trigonal Ta₂N [P3̄1m, No. 162], Cr impurity, rich limits set by the pure elements or spontaneous vacancies, ignoring other compounds | DFT-r2SCAN (remark: this method missed its lab check) | Ta-rich equilibrium activation enthalpy of diffusion via V_Ta, with its most stable site as the zero of energy 5.52 eV | equilibrium E_a for Ta-vacancy-assisted diffusion from the ground-state site, N-rich 3.97 eV